Calculated properties

Ge1 Ni2 in P4/nmm, #129, (001) biaxial strain, ε = +1%
functional: DFT-r2SCAN
a-axis length: 3.525 Å
cell length c: 5.913 Å
mass density: 8.591 g/cm3
mean nearest-neighbour (NN) spacing: 2.318 Å
shortest Ni nearest-neighbour distance: 2.296 Å
maximum distance from Ni to its first-shell neighbors: 2.700 Å

Sr2HfIrO6 in C2/m
functional: MACE-MPA-0 (machine-learned potential)
remark: without LO-TO splitting
ω_max(Γ): 723 1/cm

K2WCl4I2 in I4/mmm
functional: DFT-r2SCAN
formation enthalpy: -1.3 eV atom⁻¹

HgBe4S3Se2 in Imm2
functional: DFT-HSE06
calculated lowest direct band-gap energy E_dir: 2.866 eV

Se1 Te5 Y4 in C2/m, #12
functional: DFT-PBEsol
lowest Γ-point phonon frequency excluding acoustic modes (imaginary reported as negative): 40.67 1/cm

Co3 Pd1 Pt2 in Amm2, #38, ferromagnetic configuration
functional: DFT-HSE06
average DOS within approximately ±0.4 eV of the Fermi level: 0.361 states/eV per atom
spin polarisation near the Fermi level: -37.64 %
max. atomic spin moment ms: 2.382 Bohr magnetons

Al6 Pt1 Rh5 in Cmmm, #65
functional: DFT-HSE06
volume: 13 A^3/atom

Ag2 Ge1 Hg1 S2 Se2 in Fmm2, #42
functional: SevenNet-0 (machine-learned potential)
bulk modulus B0: 45 GPa

Ta2IrAl3 in P63/mmc
functional: DFT-PBEsol
formation enthalpy: -0.6 eV atom⁻¹

O1 Zr3 in R-3c, #167, (11-20) biaxial strain, ε = +3%
functional: DFT-r2SCAN
average DOS within approximately ±0.2 eV of the Fermi level: 0.437 states/eV per atom
strain energy per atom: 18.23 meV/atom
mean in-plane stress σ∥ (positive = tensile): 4.527 GPa

sudovikovite (PtSe2), (0001) plane strained biaxially by +2.25%, remaining dimensions unchanged
functional: DFT-r2SCAN
average DOS within approximately ±0.2 eV of the Fermi level: 0.150 states/eV per atom
mean magnitude of the group velocity on the Fermi surface: 3.390 10⁵ m/s

Mo3 Pd1 in Pm-3n, #223
functional: DFT-r2SCAN
Poisson's ratio from the Hill-averaged bulk and shear moduli: 0.355
longitudinal acoustic velocity (polycrystalline average): 5.926 km s⁻¹
shear sound speed (polycrystalline): 2.810 km s⁻¹
θD from elastic constants: 378.6 K

As1 K1 Rb2 in P63/mmc, #194
functional: r2SCAN-L
remark: doubtful: it includes the strain energy of another functional's geometry
formation enthalpy: -0.4 eV atom⁻¹

Ge2 Pb1 Si5 in Pmm2, #25, at a pressure of 4 GPa
functional: DFT-HSE06
calculated lowest direct band-gap energy E_dir: 0.630 eV

Al1 As1 H1 Rb1 in P63mc, #186
functional: DFT-PBEsol
θD from elastic constants: 302.9 K

trippkeite CuAs2O4, (110) biaxial strain, ε = +1.5%
functional: r2SCAN+D3(BJ)
remark: doubtful
hole eff. mass (directional harmonic avg.): 2.830 m_e